{"compound": "MgCd3Te4", "space_group": "P3m1", "method": "PET-OMat-S (machine-learned potential)", "remark": "without LO-TO splitting", "highest optical phonon frequency at Γ [cm⁻¹]": 247}
{"compound": "tetragonal ordered Si0.125Ge0.875", "space_group": "I-42m", "method": "PET-OMAD-S (machine-learned potential)", "lowest optical phonon frequency at Γ (imaginary shown as negative) [cm⁻¹]": 78.12}